Computed values

Ag3Cu2Al2 in R3m, Rh substituting for Cu (next to 6 Ag and 6 Cu), 1 in 8 by PBEsol => substitution energy E_sub 0.2 eV
Ta2Co2Al in P4/mbm, Ge at the Al position (Ge_Al), substitution level 1/6 by r2SCAN => substitution energy E_sub 0.6 eV